First-principles data

When MnMoCo2Ni4 (P4/mmm) (1 + 1 superlattice) is calculated with PBEsol+SOC, the net magnetic moment is 0.63 μB/atom.

We ran LDA on CaCoSn (P4/nmm, No. 129) and found that its net magnetic moment is 0.15 μB/atom.